Calculated properties

[DFT (r2SCAN)] In7As5Sb2 in Immm, neutral In-site vacancy (site 2 of 4), 28-atom cell: density of states within about 0.4 eV of the Fermi energy = 0.536 states/eV per atom
[HSE06+D3(BJ)] Bi2Sb3GaTe9 in Cm, 2D form, 1 layer: calculated E_g = 0.71 eV
[hybrid DFT (HSE06)] TaTi2Si3 in P2/m: density of states within about 0.4 eV of the Fermi energy = 0.415 states/eV per atom
[HISS] SnB2TiO6 in R-3: calculated largest gap near E_F = 3.841 eV, calculated energy of the lowest unoccupied state relative to the highest occupied state = 3.841 eV
[DFT-PBEsol] Ga2Al4AsSb5 in P3m1, Pb dopant on an Al site (site 2 of 4), 1 in 16 (remark: doubtful: the moment doesn't fit the electron count, so bands are partly filled on this k-mesh): total magnetization of the cell = 0.555 μ_B, maximum spin magnetic moment on a single atom = 0.056 μ_B
[DFT (r2SCAN)] Ca5Au4In in P4/mmm, Pd dopant on an Au site (site 2 of 2), 1 in 16: substitution energy = 0.35 eV
[DFT-PBEsol] Pt5Zn3 in Cmmm, Hg dopant on a Zn site (next to 8 Pt and 4 Zn), 16.7% Hg: density of states within about 0.4 eV of the Fermi energy = 0.545 states/eV per atom
[MACE-MPA-0+D3(BJ) (machine-learned potential)] B-Ta2O5(110) surface, 9.1 Å film: E_surf = 1.24 J/m2
[HSE12s] NiTi(001) surface in P2_1/m, 13.9 Å film: work function = 4.12 eV
[hybrid DFT (HSE06)] BaPb2Nb2O8 in R3m: crystal density = 6.402 g/cm³, average distance from each atom to its closest neighbor = 1.962 Å, unit-cell edge length a = 6.068 Å, c = 21.12 Å, average bond length from Ba to its 4 closest atoms = 2.704 Å, average bond length from Pb to its 4 closest atoms = 2.541 Å
[hybrid DFT (HSE06)] HfTa2TiSi2 in Pmc2_1: volume = 16.4 Å3/atom
[DFT (LDA)] Hf2FeCu(110) surface in P4/mmm, 8.8 Å film: density of states within about 0.2 eV of the Fermi energy = 0.814 states/eV per atom, maximum spin magnetic moment on a single atom = 0.000 μ_B
[DFT-PBEsol] ZrCoBC, (100) slab, about 10 Å thick (on the ordered crystal's own axes), with Fe for the outermost Co: average distance from each atom to its closest neighbor = 1.819 Å, out-of-plane distance between the outermost atoms = 8.644 Å, distance from a substituted site to the nearest host atom in the film = 2.081 Å
[HSE12s] Au5Zn2Al2(001) surface in C2/m, 15.5 Å film: work function = 4.46 eV
[DFT (r2SCAN)] La2Ir2Ni in C2/m, neutral H at an interstitial site, 30-atom cell: density of states within about 0.4 eV of the Fermi energy = 0.575 states/eV per atom
[DFT (r2SCAN)] Nb3Pd2 in I4/mmm, neutral O interstitial, 25-atom cell, Pd-rich: formation energy E_f = -3.33 eV
[BEEF-vdW] BaRhBiO6(11-20) surface in P312, 5.4 Å film: maximum spin magnetic moment on a single atom = 0.000 μ_B
[r²SCAN+rVV10] PtSe2Br2 in C2/m: calculated lowest direct bandgap = 1.039 eV
[hybrid DFT (HSE06)] Hf2Rh2Au in P4/mbm: calculated E_g = 0.00 eV
[DFT (r2SCAN)] HfZr3Ta2N6 in Cm, S dopant on a N site (next to 2 Hf, 2 Ta and 2 Zr), 1 in 18 (remark: doubtful): substitution energy = 2.73 eV
[DFT (r2SCAN)] Cd4ZnHgS4Se2 in Cm: volume = 25.5 Å3/atom
[DFT-PBEsol] Nb3B2 in P4/mbm, Ga dopant on a Nb site (12-fold site), 1 in 18: density of states within about 0.4 eV of the Fermi energy = 0.339 states/eV per atom
[DFT-PBEsol] La9Co2NiBi3 in P-3m1: density of states within about 0.4 eV of the Fermi energy = 0.970 states/eV per atom, enthalpy of mixing ΔH_mix from the Pm-3m end members La3CoBi and La3NiBi = -1.974 meV atom⁻¹
[PET-OMat-S (machine-learned potential)] Sc2PdCu2 in P4/mbm: lowest Γ-point phonon frequency excluding acoustic modes (imaginary reported as negative) = 45.90 cm-1